Simulation summary

At the LDA level, the neutral point defect B<sub>i</sub> in VBC (P-6m2, No. 187) (relative to the pure elements, supercell of 36 atoms) shows a defect formation enthalpy ΔH<sub>f</sub> of 2.72 eV.

According to PBE, the neutral point defect V<sub>Al</sub> (6-fold site) in yttrium scandium aluminum nitride YSc<sub>2</sub>Al<sub>3</sub>N<sub>6</sub> (Cm, No. 8) (relative to the pure elements, supercell of 24 atoms) has a defect formation enthalpy ΔH<sub>f</sub> of 5.24 eV.

According to PBE, the neutral point defect V<sub>N</sub> (site 1 of 2) in titanium niobium nitride Ti<sub>2</sub>NbN<sub>3</sub> (Immm, No. 71) (relative to the pure elements, supercell of 30 atoms) has a defect formation enthalpy ΔH<sub>f</sub> of 2.10 eV.

According to r²SCAN, the neutral point defect V<sub>Ti</sub> (site 1 of 3) in titanium molybdenum silicide Ti<sub>3</sub>MoSi<sub>4</sub> (Pmmm, No. 47) (-1.5% biaxial epitaxial strain on (010) (ordered-phase indexing), 32-atom simulation cell, elemental phases as reference) has a defect formation enthalpy ΔH<sub>f</sub> of 1.61 eV.

According to PET-OMAD-S (machine-learned potential), the neutral point defect V<sub>La</sub> in lanthanum platinum silicide LaPt<sub>2</sub>Si (R-3m, No. 166) (relative to the pure elements, supercell of 32 atoms) has a defect formation enthalpy ΔH<sub>f</sub> of 4.20 eV.

At the PBEsol level, the neutral point defect V<sub>F</sub> in frankdicksonite (BaF<sub>2</sub>) (24-atom host supercell, F-rich regime) shows a defect formation enthalpy ΔH<sub>f</sub> of 6.40 eV.

According to PET-MAD-S 1.6 (machine-learned potential), the neutral point defect V<sub>Hf</sub> (next to 3 S and 3 Se) in HfSSe (Cm, No. 8) (relative to the pure elements, supercell of 27 atoms) (remark: doubtful: it includes the strain energy of another functional's geometry) has a defect formation enthalpy ΔH<sub>f</sub> of 7.00 eV.

According to r²SCAN, a neutral Zn vacancy in chalcopyrite ZnGeAs2 (I-42d) (32-atom cell, from the pure elements) (remark: doubtful: it includes the strain energy of another functional's geometry) has a defect formation enthalpy ΔH<sub>f</sub> of 2.46 eV.